DFT results

* reaction 7 Al(CH3CH(CH2)CH3)3(g) + ZrBr4(g) → ZrAl3(s) + 4 Al(CH3CH(CH2)CH3)2Br(g) + 13 CH3C(CH2)CH3(g) + 13/2 H2(g): optB88-vdW//rev-vdW-DF2 (remark: this method missed its lab check, putting depositions too far uphill) reaction energy (electronic) 8.39 eV, Gibbs reaction energy at 200 °C, all gases at 1 bar each -4.45 eV, Gibbs reaction energy at 300 °C, all gases at 1 bar each -6.74 eV, Gibbs reaction energy at 400 °C, all gases at 1 bar each -9.04 eV
* OH-terminated α-cristobalite SiO₂(101) bearing 4.9 single Si–OH groups per square nanometer, N atom (in C8H19HfN2; bonded to 2 C and Hf) of the adsorbed product of the step O-Hf(NEt2)3* → O-Hf(NEt2)(NEtCHMe)* + HNEt2 (earlier: Hf(NEt2)4 binds at O-H and loses NEt2 as HNEt2), adsorption density 0.61 nm⁻²: PBEsol ΔSCF on r2SCAN+rVV10 geometries (remark: not checked against measurements; the product may have lower forms) N 1s CLS referenced to N bonded to 2 C and Hf in free Hf(NEt2)4 molecule -0.16 eV
* wz-GaN:Mg,Si with 8.33% Mg and 8.33% Si as percentages of all cation sites, (0001) thin film under 0% biaxial strain, one quasirandom Ga₄₀Mg₄Si₄N₄₈ supercell: r2SCAN+rVV10 mean net Bader charge of Ga 1.67 e
* 4H-silicon carbide (P6₃mc), Be-P pair (Be_{Si}–P_{Si}), 4H polytype, charge 0, spin 1/2, on the hexagonal site of Si and the quasi-cubic site of Si, about C1 symmetry, nucleus: Si with 4 C at 1.86 to 1.90 Å, 1.86 Å from the atom with the most spin, the highest in isotropic coupling's size of 3 such: PBEsol on HSE06 geometries spin-up minus spin-down electron count in the atom's Voronoi cell 0.011 electrons
* wurtzite GaN (P63mc), vacancy of N next to interstitial H, charge +2, atom: Ga with 3 N at 1.88 Å, 2.3 Å from the defect: r2SCAN (remark: the H fills the vacancy) QTAIM atomic charge of Ga in the ground state 1.53 e, Bader charge difference Δq of Ga (defective minus pristine crystal) -0.08 e
* OH- and H-passivated Si(100)-2×1 (one of each per dimer, OH lining one side of the row and H the other), Cl atom (bonded to Si of the surface) of reacted GeCl4 (split into Cl3Ge (on Si) and Cl (on Si)), adsorption density 0.85 nm⁻²: r2SCAN ΔSCF on r2SCAN+rVV10 geometries (remark: not checked against measurements; the surface is metastable, as it has a lower form; includes a rearrangement of the slab; other products may be lower) Cl 2p3/2 binding energy shift relative to Cl bonded to Ge in gas-phase GeCl₄ -2.82 eV, Cl 2p3/2 BE shift, initial-state part (reference: Cl bonded to Ge in gas-phase GeCl₄) -1.06 eV, screening contribution to the Cl 2p3/2 binding energy shift with respect to Cl bound to Ge in gaseous GeCl₄ -1.76 eV
* HI on EtCp-precovered Ir(111) (1.9 EtCp/nm²), 1.61 nm² surface supercell: r2SCAN+rVV10//rev-vdW-DF2 (remark: the same calculation in rev-vdW-DF2 missed its lab check on clean surfaces) E_ads (negative if bound) -0.51 eV
* O vacancy with added F near the interface of orthorhombic Hf₀.₅Zr₀.₅O₂(100) on amorphous SiO₂, z = 1.9 Å into amorphous SiO₂, with z = 0 at interface 1: TASK (remark: one site in one model; the same calculation in HSE06 missed its lab check) Fermi energy, from the orthorhombic Hf₀.₅Zr₀.₅O₂ VBM, at which charge states +1 and -1 are equally stable 2.75 eV
* adsorbate-free Ge(001)-(2×1), reaction Pb (adatom) + Ge (top layer) → Pb (top layer) + Ge (adatom) (an adatom's exchange into the top layer), surface cell area 2.56 nm²: r2SCAN+rVV10 zero-point correction to the activation barrier 0.00 eV, zero-point energy correction to the reaction energy 0.00 eV
* clean GaAs(110), reaction In(CH3)3(g) → In(CH3)2* + CH3* (dissociative adsorption; In(CH3)2 goes to the As atom and CH3 to the Ga atom) at two top atoms that face each other across a trough (bare Ga and bare As), 1.35 nm² cell: RPBE//r2SCAN+rVV10 (remark: not checked against measurements) E_ads of the unreacted molecule (negative = bound) 0.16 eV, energy of reaction, from isolated reactants to product -0.16 eV
* SiHCl₂_ad on the CoSi(100) facet terminated by both Co and Si and already bearing Cl adatoms at an areal density of 8.5 nm⁻², 1.17 nm² surface supercell: r2SCAN+rVV10//rev-vdW-DF2 (remark: the same calculation in rev-vdW-DF2 missed its lab check on clean surfaces; the surface itself rearranges; the energy of spin polarization is rev-vdW-DF2's; the slab's lower magnetic state isn't used) formation energy referenced to gas-phase HCl, SiH₄ and H₂ -0.97 eV, ΔΔE_ads vs. clean surface (positive = weaker binding) 2.44 eV
* Al₃Sc (scandium trialuminide) (Pm3̄m), Br at a vacancy trap on the Sc sublattice, Br coordinated by 12 Al, vacancy formation energy included, Br referenced to Br₂ gas and removed Sc to elemental Sc: RPBE on rescaled r2SCAN geometries (remark: not checked against measurements) E_sol (no ZPE) 3.98 eV, solution energy including r2SCAN zero-point energy 4.00 eV
* TiN(111) with NH adsorbed at 100% of the lattice positions that the next N atoms would occupy, Al atom (bonded to O and 2 C, and to N of the surface) of intact adsorbed AlMe2(OiPr), adsorption density 1.08 nm⁻²: PBEsol ΔSCF on r2SCAN+rVV10 geometries (remark: its lab check passed, but had no case like this; an idealized termination; its calibration, in a metal, may not carry over; the hole is probably overscreened in this small cell) EB(Al 2p3/2) (EF = 0, calibrated to one experimental line) 72.98 eV
* polar orthorhombic hafnia (Pca2₁), N-N pair (N_{O}–N_{O}), charge +1, spin 1/2, on the O site with 3 Hf at a mean 2.10 Å and the O site with 3 Hf at a mean 2.10 Å, about C1 symmetry, nucleus: Hf with 6 O at 2.04 to 2.25 Å and 1 N at 2.35 Å, 3.2 Å from the atom with the most spin: HSE06 (remark: the electron may be partly the host's own; the isotropic part lacks core polarization) smallest-magnitude principal value of the ¹⁷⁷Hf hyperfine tensor 72.9 MHz, intermediate-magnitude principal value of the ¹⁷⁷Hf hyperfine tensor 73.2 MHz, ¹⁷⁷Hf HFC principal value Aii (greatest in magnitude) 89.7 MHz
* W-site Ga in amorphous Ta₄₀W₃₅Si₂₅, averaged over sites: PBEsol on r2SCAN geometries (remark: not checked against measurements; a learned potential made the glass; only 1 site gave a value; sites were chosen for an easy hop of the host's atom) solute–vacancy binding energy for an adjacent W vacancy (positive = attraction) 0.21 eV, migration energy for exchange with a neighbouring W vacancy 1.84 eV, activation energy offset from tungsten self-diffusion by vacancy hopping (migration energy difference minus vacancy binding energy) -1.11 eV
* an SnS-type monolayer of Pb2SSe (Pb and S above, Pb and Se below), uniform polarization reversal at fixed lattice: r2SCAN+rVV10 (remark: not checked against measurements) activation barrier for polarization switching 1.50 meV per 4-atom cell
* [Ge(C₃H₂O₄)₂(OH)₂]²⁻ in aqueous solution, octahedral, singlet, ligand bound by 4 carboxyl O; ligand, in any protonation state: malonate: B3LYP-D4/C-PCM with no outer waters maximum harmonic vibrational wavenumber 3806 cm-1
* amorphous ternary oxide containing gallium and zinc in a mole ratio of 1 to 5, O atom (neighbours Ga at 1.89 Å (which has 4 O), Zn at 1.92 Å (3 O), Zn at 2.15 Å (4 O), Zn at 2.25 Å (5 O)), sample 3, generated by quenching, no defect introduced, smeared by 1 eV, energy axis anchored to the peak position measured for ZnO: LAK with a full core hole on r2SCAN geometries (remark: such values missed their lab check; a learned potential made the glass) oxygen K-edge XAS onset (0.25 Mb cross-section threshold) 532.09 eV, normalized first moment of the O K-edge XAS spectrum over 528–548 eV 538.16 eV, O K-edge XAS peak position (only peak) 533.9 eV
* clean (101̄0) surface of wurtzite ZnO, surface O atom (bonded to 3 Zn, and to Ti of the adsorbate; 1.1 Å below the adsorbate-free surface's top heavy atom; one of 3 alike) beside the adsorbed product of the step TiCl3* → TiCl2* + Cl* (earlier: TiCl4 dissociates at its bond to Cl), adsorption density 0.75 nm⁻²: PBEsol ΔSCF on r2SCAN+rVV10 geometries (remark: its lab check passed, but had no case like this; the product may have lower forms) O 1s binding energy (referenced to the vacuum level of the adsorbate-free surface, calibrated to one measured line) 535.77 eV, O 1s core-level shift with respect to the substrate line 0.16 eV
* amorphous mixed oxide of indium, gallium and zinc in the atomic proportions 3:1:1, In atom (bonded to 6 O; 3.58 Å from the defect) at interstitial H (charge -1; as a hydroxyl; nearest metals Zn at 2.4 Å, In at 2.6 Å, Ga at 2.6 Å, In at 2.7 Å and In at 2.9 Å): HSE06 on r2SCAN geometries (remark: such values missed their lab check, which had only other elements; a learned potential made the glass; metals trap two of the electrons, and in HSE06 such forms are almost never as stable as charge +1; includes a lasting rearrangement of the glass) QCC C_Q for In-115 -209 MHz
* oxidation of the Si–H bond in the silicon cluster model SiH(SiH₃)(OH)–H by peracetic acid in water, 1 M etchant, +3 explicit H2O, multi-step oxidation: r2SCAN-D4/SMD//B3LYP-D4 (remark: this method missed its lab check) overall free-energy barrier ΔG‡ (25 °C, largest climb from the reactants or any earlier minimum) 62.7 kJ/mol, per-bond log10 TST rate (rate in s⁻¹) for 1 M etchant at T = 25 °C 1.8
* AlN(0001), with three F for every four top Al atoms, surface F atom (bonded to Al; 0.1 Å below the adsorbate-free surface's top heavy atom; one of 4 alike) beside intact adsorbed Hf(NMe2)4, coverage 1.00 per nm²: r2SCAN ΔSCF on r2SCAN+rVV10 geometries (remark: its lab check passed, but had no case like this; the slab has an unscreened polarization field; partly dissociated, with a bond stretched by over 18%; the slab's own field lowers the top's lines by roughly 0.55 eV against the substrate's; a bond of the surface opens) F 1s binding energy (referenced to the vacuum level of the adsorbate-free surface, calibrated to one measured line) 690.37 eV
* HfSiO₄ (hafnium silicate) (I4₁/amd), interstitial Au diffusion, path: the lowest for long-range travel along one line, charge -1: HSE06 (remark: not checked against measurements) activation barrier for hopping 0.49 eV
* BN (boron nitride) (F4̄3m), Mg-Mg pair (Mg_{B}–Mg_{B}), charge -1, spin 1/2, about C2v symmetry, nucleus: B with 4 N at 1.46 to 1.60 Å, 1.46 Å from the atom with the most spin, mean of 2 alike: PBEsol on HSE06 geometries (remark: the sign means little, as η is near 1) e²qQ/h for ¹¹B -0.65 MHz